{"compound": "5-layer stack of MoS2 in AbA BcB CaC AcA BaB stacking", "system": "sites lettered from the bottom, anions in capitals", "method": "HSE06 on r2SCAN+rVV10 geometries", "remark": "not checked against measurements", "avg. ESP at layer 2 atoms minus avg. ESP at layer 1 atoms (bottom-up numbering) [mV]": -43.4, "avg. ESP at layer 3 atoms minus avg. ESP at layer 2 atoms (bottom-up numbering) [mV]": -51.8, "avg. ESP at layer 4 atoms minus avg. ESP at layer 3 atoms (bottom-up numbering) [mV]": -0.2, "avg. ESP at layer 5 atoms minus avg. ESP at layer 4 atoms (bottom-up numbering) [mV]": 43.6}
{"compound": "a 3-layer stack of GaS in AbbA CaaC AbbA stacking", "system": "sites lettered from the bottom, anions in capitals", "method": "rev-vdW-DF2", "remark": "not checked against measurements", "avg. ESP at layer 2 atoms minus avg. ESP at layer 1 atoms (bottom-up numbering) [mV]": 22.6, "avg. ESP at layer 3 atoms minus avg. ESP at layer 2 atoms (bottom-up numbering) [mV]": -22.6}
{"compound": "5-layer stack of BN in Ab Bc Ca Ab Ca stacking", "system": "sites lettered from the bottom, anions in capitals", "method": "HSE06 on r2SCAN+rVV10 geometries", "remark": "not checked against measurements", "avg. ESP at layer 2 atoms minus avg. ESP at layer 1 atoms (bottom-up numbering) [mV]": 133.5, "avg. ESP at layer 3 atoms minus avg. ESP at layer 2 atoms (bottom-up numbering) [mV]": 119.0, "avg. ESP at layer 4 atoms minus avg. ESP at layer 3 atoms (bottom-up numbering) [mV]": 112.6, "avg. ESP at layer 5 atoms minus avg. ESP at layer 4 atoms (bottom-up numbering) [mV]": -128.9}
{"compound": "a 4-layer stack of InSe in AbbA BccB CbbC BccB stacking", "system": "sites lettered from the bottom, anions in capitals", "method": "optB86b-vdW", "remark": "not checked against measurements", "avg. ESP at layer 2 atoms minus avg. ESP at layer 1 atoms (bottom-up numbering) [mV]": 7.8, "avg. ESP at layer 3 atoms minus avg. ESP at layer 2 atoms (bottom-up numbering) [mV]": -0.6, "avg. ESP at layer 4 atoms minus avg. ESP at layer 3 atoms (bottom-up numbering) [mV]": -17.7}
{"compound": "5-monolayer WSe₂ film with AbA BaB AbA BaB AbA stacking order", "system": "sites lettered from the bottom, anions in capitals", "method": "optB86b-vdW", "remark": "not checked against measurements", "avg. ESP at layer 2 atoms minus avg. ESP at layer 1 atoms (bottom-up numbering) [mV]": 8.8, "avg. ESP at layer 3 atoms minus avg. ESP at layer 2 atoms (bottom-up numbering) [mV]": 0.0, "avg. ESP at layer 4 atoms minus avg. ESP at layer 3 atoms (bottom-up numbering) [mV]": 0.0, "avg. ESP at layer 5 atoms minus avg. ESP at layer 4 atoms (bottom-up numbering) [mV]": -8.8}
{"compound": "a 4-layer stack of GaSe in AbbA BccB AbbA BccB stacking", "system": "sites lettered from the bottom, anions in capitals", "method": "rev-vdW-DF2 with spin-orbit coupling", "remark": "not checked against measurements", "avg. ESP at layer 2 atoms minus avg. ESP at layer 1 atoms (bottom-up numbering) [mV]": -13.3, "avg. ESP at layer 3 atoms minus avg. ESP at layer 2 atoms (bottom-up numbering) [mV]": 26.5, "avg. ESP at layer 4 atoms minus avg. ESP at layer 3 atoms (bottom-up numbering) [mV]": -37.9}
{"compound": "a stack of α-In2Se3 (fourfold side down), α-In2Se3 (fourfold side up) and α-In2Se3 (fourfold side down) (bottom to top) in AbBcA BcAaB AbBcA stacking", "system": "sites lettered from the bottom, anions in capitals", "method": "optB86b-vdW", "remark": "not checked against measurements", "avg. ESP at layer 2 atoms minus avg. ESP at layer 1 atoms (bottom-up numbering) [mV]": 4.3, "avg. ESP at layer 3 atoms minus avg. ESP at layer 2 atoms (bottom-up numbering) [mV]": -22.4}
{"compound": "a 5-layer stack of WS2 in AbA BcB AbA BcB AbA stacking", "system": "sites lettered from the bottom, anions in capitals", "method": "rev-vdW-DF2", "remark": "not checked against measurements", "avg. ESP at layer 2 atoms minus avg. ESP at layer 1 atoms (bottom-up numbering) [mV]": -51.4, "avg. ESP at layer 3 atoms minus avg. ESP at layer 2 atoms (bottom-up numbering) [mV]": 60.0, "avg. ESP at layer 4 atoms minus avg. ESP at layer 3 atoms (bottom-up numbering) [mV]": -60.0, "avg. ESP at layer 5 atoms minus avg. ESP at layer 4 atoms (bottom-up numbering) [mV]": 51.4}
{"compound": "a 6-layer stack of MoSe2 in AbA BcB AbA BcB AbA BcB stacking", "system": "sites lettered from the bottom, anions in capitals", "method": "r2SCAN+rVV10", "remark": "not checked against measurements", "avg. ESP at layer 2 atoms minus avg. ESP at layer 1 atoms (bottom-up numbering) [mV]": -38.6, "charge transfer (CT) in electrons from lower layer 1 to upper layer 2 [×10¹² cm⁻²]": 1.43, "avg. ESP at layer 3 atoms minus avg. ESP at layer 2 atoms (bottom-up numbering) [mV]": 46.5, "charge transfer (CT) in electrons from lower layer 2 to upper layer 3 [×10¹² cm⁻²]": -1.54, "avg. ESP at layer 4 atoms minus avg. ESP at layer 3 atoms (bottom-up numbering) [mV]": -46.4, "charge transfer (CT) in electrons from lower layer 3 to upper layer 4 [×10¹² cm⁻²]": 1.55}
{"compound": "stack of α-In2Se3-type In2S3 (fourfold side down), α-In2Se3-type In2S3 (fourfold side up) and α-In2Se3-type In2S3 (fourfold side up) (bottom to top) in AbBcA BaCcB CbAaC stacking", "system": "sites lettered from the bottom, anions in capitals", "method": "HSE06 on r2SCAN+rVV10 geometries", "remark": "not checked against measurements", "avg. ESP at layer 2 atoms minus avg. ESP at layer 1 atoms (bottom-up numbering) [mV]": 9.1, "avg. ESP at layer 3 atoms minus avg. ESP at layer 2 atoms (bottom-up numbering) [mV]": 1675.8}
{"compound": "a 3-layer stack of WSi2N4 in AbBcBbA BaAcAaB AbBcBbA stacking", "system": "sites lettered from the bottom, anions in capitals", "method": "r2SCAN+rVV10", "remark": "not checked against measurements", "avg. ESP at layer 2 atoms minus avg. ESP at layer 1 atoms (bottom-up numbering) [mV]": 6.1, "charge transfer (CT) in electrons from lower layer 1 to upper layer 2 [×10¹² cm⁻²]": 0.00, "avg. ESP at layer 3 atoms minus avg. ESP at layer 2 atoms (bottom-up numbering) [mV]": -6.1, "charge transfer (CT) in electrons from lower layer 2 to upper layer 3 [×10¹² cm⁻²]": 0.00}
{"compound": "stack of α-In2Se3-type Ga2Se3 (fourfold side down), α-In2Se3-type Ga2Se3 (fourfold side down) and α-In2Se3-type Ga2Se3 (fourfold side up) (bottom to top) in AbBcA BcCaB CbAaC stacking", "system": "sites lettered from the bottom, anions in capitals", "method": "optB86b-vdW", "remark": "not checked against measurements; rough, as the gap is nearly or fully closed", "avg. ESP at layer 2 atoms minus avg. ESP at layer 1 atoms (bottom-up numbering) [mV]": -908.6, "avg. ESP at layer 3 atoms minus avg. ESP at layer 2 atoms (bottom-up numbering) [mV]": 69.7}
{"compound": "8-layer stack of H-MoTe2 in AbA BcB CaC AbA BcB CaC AbA BcB stacking", "system": "sites lettered from the bottom, anions in capitals", "method": "DFT (LDA)", "remark": "not checked against measurements", "avg. ESP at layer 2 atoms minus avg. ESP at layer 1 atoms (bottom-up numbering) [mV]": -54.8, "avg. ESP at layer 3 atoms minus avg. ESP at layer 2 atoms (bottom-up numbering) [mV]": -69.9, "avg. ESP at layer 4 atoms minus avg. ESP at layer 3 atoms (bottom-up numbering) [mV]": -70.0, "avg. ESP at layer 5 atoms minus avg. ESP at layer 4 atoms (bottom-up numbering) [mV]": -70.0, "avg. ESP at layer 6 atoms minus avg. ESP at layer 5 atoms (bottom-up numbering) [mV]": -70.0, "avg. ESP at layer 7 atoms minus avg. ESP at layer 6 atoms (bottom-up numbering) [mV]": -70.0}